{"compound": "reaction Ti(N(CH3)2)2* → Ti(CH3NCH2)(N(CH3)2)* + H* on N/Ti-terminated TiN(100)", "method": "rev-vdW-DF2", "remark": "the barrier may be too low, as DFT didn't follow the whole path", "C-H distance in the transition state (breaking bond) [Å]": 1.50, "magnitude of the transition state's imaginary frequency (rigid slab) [cm-1]": 1028, "net Bader charge on the adsorbate in the transition state [e]": -0.17, "zero-point correction to the forward barrier [eV]": -0.14}
{"compound": "the reaction CHNC(CH3)NC* → CNC(CH3)NC* + H* on Ni(111)", "method": "rev-vdW-DF2", "C-H distance in the transition state (breaking bond) [Å]": 1.44, "magnitude of the transition state's imaginary frequency (rigid slab) [cm-1]": 408, "net Bader charge on the adsorbate in the transition state [e]": -0.70, "zero-point correction to the forward barrier [eV]": -0.14}
{"compound": "the reaction CH3C(N)NC(CH2)O* → CH3C(N)NC(CH)O* + H* on Cu(111)", "method": "rev-vdW-DF2", "C-H distance in the transition state (breaking bond) [Å]": 1.82, "magnitude of the transition state's imaginary frequency (rigid slab) [cm-1]": 786, "net Bader charge on the adsorbate in the transition state [e]": -1.42, "zero-point correction to the forward barrier [eV]": -0.19}
{"compound": "elementary step CH3C(CH3)C(CH3)CH3* + * → CH3C(CH2)C(CH3)CH3* + H* on Ru(10-11)", "method": "rev-vdW-DF2", "C-H distance in the transition state (breaking bond) [Å]": 1.40, "magnitude of the transition state's imaginary frequency (rigid slab) [cm-1]": 554, "net Bader charge on the adsorbate in the transition state [e]": -0.28, "zero-point correction to the forward barrier [eV]": -0.12}
{"compound": "the reaction Mo((CH3)3CN)* → Mo(CH3C(CH2)(CH3)N)* + H* on Si-terminated Mo3Si(110)", "method": "rev-vdW-DF2", "remark": "the barrier may be too low, as DFT didn't follow the whole path", "C-H distance in the transition state (breaking bond) [Å]": 1.67, "magnitude of the transition state's imaginary frequency (rigid slab) [cm-1]": 887, "net Bader charge on the adsorbate in the transition state [e]": -0.71, "zero-point correction to the forward barrier [eV]": -0.16}
{"compound": "dissociation of adsorbed cyclo[CH(O)CH2CHCHCHCH] into cyclo[CCH2CH(O)CHCHCH]* and H* on Mo(110)", "method": "rev-vdW-DF2", "C-H distance in the transition state (breaking bond) [Å]": 1.60, "magnitude of the transition state's imaginary frequency (rigid slab) [cm-1]": 1043, "net Bader charge on the adsorbate in the transition state [e]": -1.81, "zero-point correction to the forward barrier [eV]": -0.15}
{"compound": "the reaction CH2* + O* → CH* + OH* on W(110)", "method": "rev-vdW-DF2", "C-H distance in the transition state (breaking bond) [Å]": 1.59, "H-O distance in the transition state (forming bond) [Å]": 1.24, "magnitude of the transition state's imaginary frequency (rigid slab) [cm-1]": 1444, "net Bader charge on the adsorbate in the transition state [e]": -1.76, "zero-point correction to the forward barrier [eV]": -0.10}
{"compound": "dissociation of adsorbed cyclo[C(CHCH)CHCHCHCH] into cyclo[C(CHCH)CCHCHCH]* and H* on Rh(211)", "method": "rev-vdW-DF2", "C-H distance in the transition state (breaking bond) [Å]": 1.58, "magnitude of the transition state's imaginary frequency (rigid slab) [cm-1]": 792, "net Bader charge on the adsorbate in the transition state [e]": -0.58, "zero-point correction to the forward barrier [eV]": -0.19}
{"compound": "the reaction Pt(MeCp)(CH3)3* → Pt(MeCp)(CH2)(CH3)2* + H* on Si-terminated PtSi(011) (axes b < a < c)", "method": "rev-vdW-DF2", "C-H distance in the transition state (breaking bond) [Å]": 1.52, "magnitude of the transition state's imaginary frequency (rigid slab) [cm-1]": 1334, "net Bader charge on the adsorbate in the transition state [e]": -0.36, "zero-point correction to the forward barrier [eV]": -0.16}
{"compound": "dissociation of adsorbed CH2CNHCH2 into adsorbed CH2CNHCH and H on the Co/Si-terminated CoSi(100) surface", "method": "rev-vdW-DF2", "C-H distance in the transition state (breaking bond) [Å]": 1.62, "magnitude of the transition state's imaginary frequency (rigid slab) [cm-1]": 738, "net Bader charge on the adsorbate in the transition state [e]": -0.87, "zero-point correction to the forward barrier [eV]": -0.14}
{"compound": "reaction CH3C(CH2)CH2* → tmm* + H* on Si-terminated tetragonal MoSi2(112)", "system": "tmm: trimethylenemethane", "method": "rev-vdW-DF2", "C-H distance in the transition state (breaking bond) [Å]": 1.49, "magnitude of the transition state's imaginary frequency (rigid slab) [cm-1]": 983, "net Bader charge on the adsorbate in the transition state [e]": -1.27, "zero-point correction to the forward barrier [eV]": -0.15}
{"compound": "elementary step CH3C(CH2)(CH3)NH2* + * → CH3C(CH)(CH3)NH2* + H* on Ir(111)", "method": "rev-vdW-DF2", "C-H distance in the transition state (breaking bond) [Å]": 1.47, "magnitude of the transition state's imaginary frequency (rigid slab) [cm-1]": 656, "net Bader charge on the adsorbate in the transition state [e]": 0.06, "zero-point correction to the forward barrier [eV]": -0.11}
{"compound": "the reaction Rh(CH2CHCH2)* → Rh(CH2CHCH)* + H* on Si-terminated MnP-type RhSi(011) (axes b < a < c)", "method": "rev-vdW-DF2", "remark": "the barrier may be too low, as DFT didn't follow the whole path", "C-H distance in the transition state (breaking bond) [Å]": 1.62, "magnitude of the transition state's imaginary frequency (rigid slab) [cm-1]": 751, "net Bader charge on the adsorbate in the transition state [e]": -1.00, "zero-point correction to the forward barrier [eV]": -0.15}
{"compound": "H atom transfer from adsorbed CH3CHCH to the Si-terminated CoSi2(111) surface, leaving CH2CHCH*", "method": "rev-vdW-DF2", "C-H distance in the transition state (breaking bond) [Å]": 1.57, "magnitude of the transition state's imaginary frequency (rigid slab) [cm-1]": 1124, "net Bader charge on the adsorbate in the transition state [e]": -0.90, "zero-point correction to the forward barrier [eV]": -0.20}
{"compound": "CH2NH2* decomposition to CHNH2* + H* on the Si termination of C49-TiSi2(021) in the a < c < b cell setting", "method": "rev-vdW-DF2", "C-H distance in the transition state (breaking bond) [Å]": 1.64, "magnitude of the transition state's imaginary frequency (rigid slab) [cm-1]": 1043, "net Bader charge on the adsorbate in the transition state [e]": -0.95, "zero-point correction to the forward barrier [eV]": -0.19}
{"compound": "CH3N(CH)CH3* dissociation to CH3N(CH)CH2* + H* on Ni-terminated δ-Ni2Si(100) (cell axes ordered b < a < c)", "method": "rev-vdW-DF2", "C-H distance in the transition state (breaking bond) [Å]": 1.59, "magnitude of the transition state's imaginary frequency (rigid slab) [cm-1]": 945, "net Bader charge on the adsorbate in the transition state [e]": -0.10, "zero-point correction to the forward barrier [eV]": -0.15}
{"compound": "NiSi(010) surface step CH3O(ad) → HCHO(ad) + H(ad) (Ni/Si-terminated, cell edges b < a < c)", "method": "rev-vdW-DF2", "C-H distance in the transition state (breaking bond) [Å]": 1.76, "magnitude of the transition state's imaginary frequency (rigid slab) [cm-1]": 411, "net Bader charge on the adsorbate in the transition state [e]": -0.99, "zero-point correction to the forward barrier [eV]": -0.15}
{"compound": "dissociation of adsorbed CH3N into adsorbed CH2N and H on the Al/Co-terminated CoAl(110) surface", "method": "rev-vdW-DF2", "C-H distance in the transition state (breaking bond) [Å]": 1.49, "magnitude of the transition state's imaginary frequency (rigid slab) [cm-1]": 688, "net Bader charge on the adsorbate in the transition state [e]": -1.05, "zero-point correction to the forward barrier [eV]": -0.13}
{"compound": "reaction chd* → cyclo[CH2CHCHCHCHCH]* + H* on Si-terminated TiSi(210) (axes b < c < a)", "system": "chd: 1,3-cyclohexadiene", "method": "rev-vdW-DF2", "C-H distance in the transition state (breaking bond) [Å]": 1.73, "magnitude of the transition state's imaginary frequency (rigid slab) [cm-1]": 693, "net Bader charge on the adsorbate in the transition state [e]": -1.46, "zero-point correction to the forward barrier [eV]": -0.16}